First-principles data

In3GaTe2Se2 in Cm, two-dimensional crystal, 1 layer by hybrid DFT (HSE06) -> calculated energy gap 1.99 eV
ordered Ga0.6Al0.4Sb in Imm2 by DFT (PBE) -> formation energy -0.16 eV per atom